Calculated properties

Compound  Space group  System  Functional  Remark  Incompressibility [GPa]
MnC4N6  P42/mnm  -  DFT-PBEsol  not the ground state  31
Ga2Al2AsSb3  Fmm2, no. 42  ordered, space group Amm2  PET-OMAD-S (machine-learned potential)  -  54
Bi6In2N  Fm-3m  -  MACE-MPA-0 (machine-learned potential)  -  57
TaIr2  Fd-3m  on the lattice of TaCo2  DFT-HSE06  -  616